Simulation summary

Task: estimate the LAK on r²SCAN geometries result for β-Ga₂O₃ (space group C2/m) doped with 1.6×10²¹ cm⁻³ Mo (4.17% substitution on the Ga sublattice) (neutral dopant in a periodic supercell, site coordinated by 6 O, undoped r2SCAN lattice parameters, without SOC) (remark: not checked against measurements).
Answer: scattering potential of the dopant for conduction electrons (product of cell volume and r.m.s. matrix element, wave vector change 0.67 Å⁻¹, 1.21 eV from the band edge) 48 eV Å³

Q: What does LAK on r²SCAN geometries give for Si-doped InP (F-43m, 6.25% of In sites substituted, 1.2×10²¹ cm⁻³) (ordered doping with neutral centers, lattice parameters constrained to undoped r2SCAN+rVV10 values, excluding spin-orbit coupling) (remark: not checked against measurements)?
A: The scattering potential of the dopant for conduction electrons (product of cell volume and r.m.s. matrix element, wave vector change 1.07 Å⁻¹, 0.81 eV from the band edge) is 53 eV Å³.

Task: estimate the r2SCAN meta-GGA result for InGaZnO4 (R3m) with Ge on 6.25% of the Zn sites (7.7×10²⁰ cm⁻³) (crystal with Ga and Zn in separate layers, periodic array of neutral dopants, at the undoped r2SCAN lattice, no spin-orbit coupling) (remark: not checked against measurements).
Answer: scattering potential of the dopant for conduction electrons (product of cell volume and r.m.s. matrix element, wave vector change 0.60 Å⁻¹, 1.09 eV from the band edge) 63 eV Å³

Task: estimate the r2SCAN meta-GGA result for crystalline InGaZnO₄ (R3m) containing 7.7×10²⁰ cm⁻³ of substitutional Sn on 6.25% of the Zn positions (Ga and Zn on separate crystal planes, periodically arranged neutral dopants, cell fixed to the undoped r2SCAN one, spin-orbit interaction omitted) (remark: not checked against measurements; its carriers just fill a band of the ordered array, and might be free in a random alloy).
Answer: scattering potential of the dopant for conduction electrons (product of cell volume and r.m.s. matrix element, wave vector change 0.60 Å⁻¹, 1.09 eV from the band edge) 210 eV Å³

Q: What does LAK on r²SCAN geometries give for Ti-substituted InGaZnO₄ (R3m, 25% of the Ga sublattice, 3.1×10²¹ cm⁻³) (Ga and Zn on separate crystal planes, periodically arranged neutral dopants, cell fixed to the undoped r2SCAN one, spin-orbit interaction omitted) (remark: not checked against measurements; dopant states pin the Fermi level, so the carrier count is an estimate)?
A: The scattering potential of the dopant for conduction electrons (product of cell volume and r.m.s. matrix element, wave vector change 1.12 Å⁻¹, 2.69 eV from the band edge) is 41 eV Å³.

Task: estimate the TASK on r²SCAN geometries result for Ge (Fd-3m) with As on 3.12% of the Ge sites (1.4×10²¹ cm⁻³) (periodic array of neutral dopants, at the undoped r2SCAN lattice, no spin-orbit coupling, conduction band edge taken at L) (remark: not checked against measurements).
Answer: scattering potential of the dopant for conduction electrons (product of cell volume and r.m.s. matrix element, wave vector change 1.11 Å⁻¹, 0.03 eV from the band edge) 65 eV Å³

Q: What does r2SCAN meta-GGA give for InGaZnO4 (R3m) with Sn on 25% of the Ga sites (3.1×10²¹ cm⁻³) (crystal with Ga and Zn in separate layers, periodic array of neutral dopants, at the undoped r2SCAN lattice, no spin-orbit coupling) (remark: not checked against measurements)?
A: The scattering potential of the dopant for conduction electrons (product of cell volume and r.m.s. matrix element, wave vector change 1.12 Å⁻¹, 2.69 eV from the band edge) is 95 eV Å³.

Q: What does TASK on r²SCAN geometries give for β-Ga₂O₃ (space group C2/m) doped with 1.6×10²¹ cm⁻³ Nb (4.17% substitution on the Ga sublattice) (periodic neutral impurity centers of C_1h symmetry, 6 O in the first coordination shell, pristine r2SCAN lattice vectors, non-SOC calculation) (remark: not checked against measurements; dopant states pin the Fermi level, so the carrier count is an estimate)?
A: The scattering potential of the dopant for conduction electrons (product of cell volume and r.m.s. matrix element, wave vector change 0.67 Å⁻¹, 1.21 eV from the band edge) is 62 eV Å³.

Task: estimate the r2SCAN meta-GGA result for InGaZnO4 (R3m) with W on 11.1% of the Zn sites (1.4×10²¹ cm⁻³) (crystal with Ga and Zn in separate layers, periodic array of neutral dopants, at the undoped r2SCAN lattice, site symmetry m, no spin-orbit coupling) (remark: not checked against measurements).
Answer: scattering potential of the dopant for conduction electrons (product of cell volume and r.m.s. matrix element, wave vector change 0.73 Å⁻¹, 1.51 eV from the band edge) 9 eV Å³

Task: estimate the HSE06 on r²SCAN geometries result for the P63mc phase of ZnO incorporating 2.6×10²¹ Al atoms per cm³ in place of 6.25% of its Zn atoms (neutral dopants in a periodic supercell, undoped r2SCAN lattice parameters, without SOC) (remark: not checked against measurements).
Answer: scattering potential of the dopant for conduction electrons (product of cell volume and r.m.s. matrix element, wave vector change 0.60 Å⁻¹, 1.05 eV from the band edge) 25 eV Å³

Task: estimate the r2SCAN meta-GGA result for In2O3 (Ia-3) with Lu on 3.12% of the In sites (9.5×10²⁰ cm⁻³) (periodic array of neutral dopants, site beside 6 O, at the undoped r2SCAN lattice, site symmetry 2, no spin-orbit coupling) (remark: not checked against measurements; another form is close in energy, and other methods may prefer it).
Answer: scattering potential of the dopant for conduction electrons (product of cell volume and r.m.s. matrix element, wave vector change 0.62 Å⁻¹, 1.21 eV from the band edge) 44 eV Å³

Q: What does LAK on r²SCAN geometries give for the F-43m InP host with selenium incorporated at 3.7% of the phosphorus lattice positions (7.3×10²⁰ cm⁻³) (ordered doping with neutral centers, lattice parameters constrained to undoped r2SCAN+rVV10 values, excluding spin-orbit coupling) (remark: not checked against measurements)?
A: The scattering potential of the dopant for conduction electrons (product of cell volume and r.m.s. matrix element, wave vector change 0.62 Å⁻¹, 0.83 eV from the band edge) is 81 eV Å³.